Calculated properties

At the r2SCAN+rVV10 level, the (201) Zn4ScTe6 surface in C2/m, no. 12 shows a surface energy per unit area of 0.38 J m⁻².
According to the study of a defect (r2SCAN+rVV10, against HSE06's band edges), an interstitial H atom (H_i) in AlSiCN in P3m1, no. 156 has a formation energy of the defect with the Fermi level at mid-gap, under growth conditions that favour it of 2.25 eV.
According to r2SCAN, against HSE06's band edges, an interstitial H atom (H_i) in monazite-type LaVO4 has a donor transition level below the conduction band minimum of 1.36 eV, an EA − EV of 4.80 eV, a deepest defect energy level (above the VBM or below the CBM, whichever is closer) of 1.36 eV and a defect formation energy of the +1 hydrogen interstitial at the valence band edge with respect to gaseous H2 of -2.34 eV.
At the hybrid DFT (HSE06) level, NaLiMgGeSe4 in I-4 shows a calculated bandgap energy of 2.97 eV.
According to r2SCAN+rVV10, Sn3Ta2NbSe3S3 in P6_3, no. 173 has a volume per atom of 22.2 Å³/atom.
At the r2SCAN+rVV10 level, BiSc2O3Cl3 in P31m, no. 157 shows a calculated density of 4.61 g/cm3, a signed distance to the hull of all other phases (positive above) of 164 meV/atom and a cohesive energy per atom of 5.17 eV/atom.
At the DFT (r2SCAN) level, CuAl7Ta16O48 in Cmmm, no. 65 shows a magnetization M of 0.00 μB per atom.
At the a learned potential, on a structure that the potential relaxed and DFT didn't level, Cu7Sn6Bi2 in P-3m1 shows a mean atomic volume of the structure optimised with a machine-learned potential and not with DFT of 19.84 Å³/atom, a formation energy from a machine-learning potential on its own relaxed structure without DFT relaxation of -0.002 eV/atom and a MLIP energy above competing phases (MLIP-relaxed structure, no DFT relaxation) of 39 meV/atom.
According to RPA, on RPBE's structures, the (100) PdBi3 surface in P2/c, no. 13 (sites: 1) has an O adsorption energy (RPA) of 1.49 eV, a ΔE_ads of OH at the RPA level of 0.72 eV and a RPA relative adsorption energy Ead(O) − Ead(OH) of 0.77 eV.
At the DFT (r2SCAN) level, the (110) surface of ZnAl2GeAs4 in P-42m shows a surface energy per unit area of 0.77 J m⁻².
At the DFT (r2SCAN) level, Ti6Rh3Pd4GeAs6 in R3, no. 146 shows a calculated bandgap energy of 0.00 eV.
According to r2SCAN+rVV10, the (100) HgTlIn2P4 surface in I-42m, no. 121 has an ionization potential of 5.27 eV.
At the DFT (r2SCAN) level, the (10-17) Ni7GaO12 surface in R3, no. 146 shows a surface energy per unit area of 1.39 J m⁻².
According to r2SCAN+rVV10, Gd2IrTe in P2_1/m, no. 11 (remark: with spin-orbit coupling) has a signed distance to the hull of all other phases (positive above) of 32 meV/atom.
At the DFT (r2SCAN) level, NiPt3Zn4 in Cmmm, no. 65 shows a calculated density of 13.82 g/cm3, a signed distance to the hull of all other phases (positive above) of 13 meV/atom, a cohesive energy per atom of 3.98 eV/atom and a N(EF) of 0.23 per eV per atom.
At the DFT (r2SCAN) level, HfTa2Co2CuInSn2 in P3m1, no. 156 shows a modulus of elasticity in shear of 86 GPa.